| formula | space group | case | theory | remark | result |
|---|---|---|---|---|---|
| trigonal SiTe3Y | #162 | - | HSE06 + spin-orbit coupling | - | undoped Seebeck coefficient at 600 K -140 uV/K; undoped Seebeck coefficient at 900 K -124 uV/K |
| Al2CO | P-4m2 | - | r²SCAN | - | static dielectric constant 10.8 |
| YIn(PO4)2 | I-4m2 | - | r²SCAN | without LO-TO splitting | maximum zone-center phonon frequency (no LO-TO splitting) 1074 cm-1 |
| cubic CRu3Zr | #221 | negative charge carriers (e⁻) | r2SCAN + spin-orbit coupling | The undoped crystal's own electrons and holes change the coefficient by 10 μV/K or more up to 10²¹ per cm³ at 300 K, up to 10²¹ at 600 K and up to 10²¹ at 900 K, and the second set's often at heavier doping and lower temperature too. Those values, of which some even have their sign reversed, hang on the overlap, and on giving electrons and holes the same relaxation time. r2SCAN can close a real gap. HSE06 gives these bands no gap | Seebeck coefficient α for a doping density of 1e+18/cm³ at 900 K 2 uV/K; Seebeck coefficient α for a doping density of 1e+19/cm³ at 900 K 2 uV/K; Seebeck coefficient α for a doping density of 1e+20/cm³ at 900 K 2 uV/K; Seebeck coefficient α for a doping density of 1e+21/cm³ at 900 K 2 uV/K |
| monoclinic Mg6SSe5 | #12 | mobile holes (h⁺) | r2SCAN + spin-orbit coupling | - | Seebeck coefficient α for a doping density of 1e+18/cm³ at 600 K 676 uV/K; Seebeck coefficient α for a doping density of 1e+19/cm³ at 600 K 478 uV/K; Seebeck coefficient α for a doping density of 1e+20/cm³ at 600 K 286 uV/K; Seebeck coefficient α for a doping density of 1e+21/cm³ at 600 K 123 uV/K |
| pyrochlore iridate Ir2O7Y2 | - | - | r²SCAN | - | average linear thermal expansivity at T = 300 K 6.8 ×10⁻⁶ K⁻¹; mean coefficient of linear thermal expansion from 300 to 1000 K 8.0 ×10⁻⁶ K⁻¹; mean linear CTE at 300 K (full QHA) 7.1 ×10⁻⁶ K⁻¹; electronic part of the thermal expansion -0.1 ×10⁻⁶ K⁻¹; Gruneisen constant at 300 K 1.62; thermal pressure coefficient at 300 K 4.3 MPa/K |
| Ag2SiS3 | Cmc21 | - | r²SCAN | without LO-TO splitting | maximum zone-center phonon frequency (no LO-TO splitting) 570 cm-1 |
| tetragonal HgMgTe2 | #115 | - | HSE06 + spin-orbit coupling | - | undoped Seebeck coefficient at 600 K -665 uV/K; undoped Seebeck coefficient at 900 K -432 uV/K |
| monoclinic AsCd2Sb3Sn2 | #5 | 300 K | r2SCAN+rVV10 | - | κL 4.4 W/(m·K); isotopically pure κph 4.4 W/(m·K); lattice thermal conductivity κL for 100 nm grains 2.1 W/(m·K); phononic thermal diffusivity 3.6 mm²/s; isochoric heat capacity per unit volume 1.22 MJ/(m³ K); Cv-weighted anharmonic phonon linewidth as % of frequency 2.0 |
| La2MgMnO6 | R-3 | - | r2SCAN+U | - | lanthanum phonon band centre 128 cm-1; magnesium phonon band centre 367 cm-1; manganese phonon band centre 357 cm-1; oxygen phonon band centre 408 cm-1 |
| rhombohedral H6LiMn3O24Se8 | #148 | - | r2SCAN+U | - | Li RMS displacement per axis at 0 K 0.096 Å; Mn RMS displacement per axis at 0 K 0.042 Å; H RMS displacement per axis at 0 K 0.129 Å; Se RMS displacement per axis at 0 K 0.043 Å; O RMS displacement per axis at 0 K 0.066 Å |
| monoclinic Cl6Rb2W | #12 | - | r2SCAN+U+rVV10 and HSE06 | - | electronic part of the relative permittivity (εel) 3.04; phonon contribution to the static permittivity 2.75; RI 1.74; optical anisotropy Δn 0.017; below-gap reflectance 0.074; electronic polarisability 23.7 Å³ per formula unit |
| trigonal GeIrO6Sr | #163 | - | r²SCAN | - | rms thermal displacement of Sr atoms parallel to c at 298 K 0.074 Å; rms thermal displacement of Sr atoms normal to the c axis at 298 K 0.093 Å; rms thermal displacement of Ge atoms parallel to c at 298 K 0.081 Å; rms thermal displacement of Ge atoms normal to the c axis at 298 K 0.064 Å; rms thermal displacement of Ir atoms parallel to c at 298 K 0.076 Å; rms thermal displacement of Ir atoms normal to the c axis at 298 K 0.058 Å |
| orthorhombic AsRuSb | #31 | 600 K | r²SCAN | - | κL 11 W/(m·K); isotopically pure κph 12 W/(m·K); lattice thermal conductivity κL for 100 nm grains 8.1 W/(m·K); phononic thermal diffusivity 5.4 mm²/s; isochoric heat capacity per unit volume 2.13 MJ/(m³ K); Cv-weighted anharmonic phonon linewidth as % of frequency 0.66 |
| hexagonal Al5W | #182 | - | r²SCAN | - | energy of the highest-frequency phonon mode 52 meV |
| monoclinic Ca2CuF8 | #12 | - | r²SCAN | - | atomic volume 12.9 Å³ per atom |
| pirquitasite (Ag2S4SnZn) | #82 | mobile holes (h⁺) | r2SCAN + spin-orbit coupling | The undoped crystal's own electrons and holes change the coefficient by 10 μV/K or more up to 10¹⁸ per cm³ at 900 K, and the second set's often at heavier doping and lower temperature too. Those values hang on the gap, and on giving electrons and holes the same relaxation time. r2SCAN usually makes a gap too narrow. HSE06 gives these bands a gap of 1.63 eV | Seebeck coefficient α for a doping density of 1e+18/cm³ at 300 K 504 uV/K; Seebeck coefficient α for a doping density of 1e+19/cm³ at 300 K 314 uV/K; Seebeck coefficient α for a doping density of 1e+20/cm³ at 300 K 166 uV/K; Seebeck coefficient α for a doping density of 1e+21/cm³ at 300 K 71 uV/K |
| tetragonal As2CuSb | #122 | - | r2SCAN + spin-orbit coupling | The undoped crystal's own electrons and holes change the coefficient by 10 μV/K or more up to 10²⁰ per cm³ at 300 K, up to 10²⁰ at 600 K and up to 10²¹ at 900 K, and the second set's often at heavier doping and lower temperature too. Those values hang on the overlap, and on giving electrons and holes the same relaxation time. r2SCAN can close a real gap. HSE06 gives these bands no gap | Seebeck coefficient Sa of the undoped material at 300 K 8 uV/K; Seebeck coefficient Sa of the undoped material at 600 K 8 uV/K; Seebeck coefficient Sa of the undoped material at 900 K 7 uV/K; intrinsic c-axis thermopower at 300 K -7 uV/K; intrinsic c-axis thermopower at 600 K -14 uV/K; intrinsic c-axis thermopower at 900 K -13 uV/K |
| monoclinic Ba2LaO6Ta | #14 | mobile holes (h⁺) | HSE06 + spin-orbit coupling | - | Seebeck coefficient α for a doping density of 1e+18/cm³ at 900 K 872 uV/K; Seebeck coefficient α for a doping density of 1e+19/cm³ at 900 K 673 uV/K; Seebeck coefficient α for a doping density of 1e+20/cm³ at 900 K 475 uV/K; Seebeck coefficient α for a doping density of 1e+21/cm³ at 900 K 279 uV/K |
| rhombohedral Bi6O12W | #148 | negative charge carriers (e⁻) | HSE06 + spin-orbit coupling | - | Seebeck coefficient α for a doping density of 1e+18/cm³ at 900 K -678 uV/K; Seebeck coefficient α for a doping density of 1e+19/cm³ at 900 K -480 uV/K; Seebeck coefficient α for a doping density of 1e+20/cm³ at 900 K -289 uV/K; Seebeck coefficient α for a doping density of 1e+21/cm³ at 900 K -128 uV/K |
| cubic H4MgNiSr | #198 | mobile holes (h⁺) | r2SCAN + spin-orbit coupling | - | highest power factor normalised by the relaxation time at 300 K 25 ×10¹⁰ W/(m K² s); highest power factor normalised by the relaxation time at 600 K 29 ×10¹⁰ W/(m K² s); highest power factor normalised by the relaxation time at 900 K 29 ×10¹⁰ W/(m K² s) |
| monoclinic CuInSSe | #9 | - | r2SCAN + spin-orbit coupling | The undoped crystal's own electrons and holes change the coefficient by 10 μV/K or more up to 10¹⁸ per cm³ at 300 K, up to 10¹⁹ at 600 K and up to 10²⁰ at 900 K, and the second set's often at heavier doping and lower temperature too. Those values, of which some even have their sign reversed, hang on the gap, and on giving electrons and holes the same relaxation time. r2SCAN usually makes a gap too narrow. HSE06 gives these bands a gap of 1.00 eV | intrinsic Seebeck coefficient at 300 K with DOS scattering -357 uV/K; intrinsic Seebeck coefficient at 600 K with DOS scattering -157 uV/K; intrinsic Seebeck coefficient at 900 K with DOS scattering -102 uV/K |
| gunningite (ZnSO4·H2O) | - | - | r²SCAN | - | ω_max 3379 cm-1; highest zone-centre LO frequency 3377 cm-1; DOS-weighted average phonon frequency ωav 750 cm-1; Debye temperature ΘD based on the mean phonon frequency ⟨ω⟩ 1438 K; width of the largest phonon bandgap 1685 cm-1; vibrational energy at 0 K 139.4 meV/atom |
| pyrophanite (MnO3Ti) | - | - | r2SCAN+U | - | computed minimum vertical gap between the valence and conduction bands 2.70 eV |